Simulation summary

Q: What does PBEsol give for a Si_{Al} center in NaMg2AlS4 (I-42m) (on 1 of 8 sublattice sites) (remark: doubtful: the moment doesn't fit the electron count, so bands are partly filled on this k-mesh)?
A: The net spin magnetisation per cell is 0.750 Bohr magnetons and the highest spin moment of any atom is 0.167 Bohr magnetons.

Q: What does r2SCAN give for ordered Sn0.25Ge0.75S0.25Se0.75 (Pm) (remark: doubtful: so small a gap may close between the k-points)?
A: The calculated electronic band gap is 0.10 eV.

Task: estimate the SG4 result for V5S4 (I4/m).
Answer: electronic DOS in a window of about ±0.4 eV centered on the Fermi energy 0.649 states/eV per atom

Task: estimate the LDA result for a CaP3(110) slab (C2/m) (10.6 Å thick layer) (remark: doubtful: it includes the strain energy of another functional's geometry).
Answer: surface formation energy 1.03 J/m2

Q: What does HSE06 give for the (10-10) surface of Y3CuAl3Si2 (P-62m) (5.9 Å film)?
A: The workfunction is 3.07 eV.

Task: estimate the HSE06 result for CsRbPdH4 (P-4n2).
Answer: electron effective mass 1.04 mₑ

Task: estimate the PET-OMat-S (machine-learned potential) result for Y2Co2Zn (Immm) (remark: without LO-TO splitting).
Answer: highest Γ-point phonon frequency 209 1/cm

Q: What does r2SCAN give for a TiTaWAl(110) slab (P4mm) (4.6 Å thick layer)?
A: The mean nearest-neighbor separation is 2.651 Å, the slab thickness d between the centres of the outermost atoms is 2.955 Å and the closest atom–atom distance is 2.582 Å.

Q: What does r2SCAN give for a neutral La_{Ir} center in LaIr2Al3 (Cmcm) (24-atom supercell)?
A: The electronic DOS in a window of about ±0.4 eV centered on the Fermi energy is 0.403 states/eV per atom.

Q: What does MACE-MPA-0+D3(BJ) (machine-learned potential) give for SnLaBiPbO6 (R3)?
A: The bulk modulus is 82 GPa.

Q: What does r2SCAN give for Ge7S3SeTe3 (P1)?
A: The calculated E_LUMO − E_HOMO is 0.091 eV.

Q: What does PBEsol give for a Pd8GaGe2(001) slab (Immm) (5.8 Å thick layer)?
A: The surface formation energy is 1.58 J/m2.